Cl on S's site beside a vacancy of S across the layer in free-standing monolayer 2H-MoS2; rev-vdW-DF2; ground-state charge for electron chemical potential at midgap 0.00 e
NH group replacing one S atom in a suspended 1T-SnS₂ monolayer; r2SCAN+rVV10; ground-state charge for electron chemical potential at midgap 0.00 e
free-standing 2H-WS₂ monolayer with Au at the S site; r2SCAN+rVV10; ground-state charge for electron chemical potential at midgap 0.00 e
interstitial Li inside the layer in free-standing monolayer 2H-MoSe2; dielectric-dependent range-separated hybrid r2SCAN; ground-state charge for electron chemical potential at midgap 0.00 e; most positive stable charge state 0.00 e; most negative stable charge state -1 e
an adatom of Cr on free-standing monolayer h-BN; dielectric-dependent range-separated hybrid r2SCAN (remark: a further charge may be stable); ground-state charge for electron chemical potential at midgap 0.00 e; most positive stable charge state 1 e; most negative stable charge state -1 e
CO-for-Te substitution in a suspended 2H-MoTe₂ monolayer; r2SCAN+rVV10; ground-state charge for electron chemical potential at midgap 0.00 e
Mo on W's site beside O on Se's site in free-standing monolayer 2H-WSe2; dielectric-dependent range-separated hybrid r2SCAN; ground-state charge for electron chemical potential at midgap 0.00 e; most positive stable charge state 0.00 e; most negative stable charge state -1 e
F-for-Se substitution in suspended single-layer penta-PdSe₂; r2SCAN+rVV10; ground-state charge for electron chemical potential at midgap 0.00 e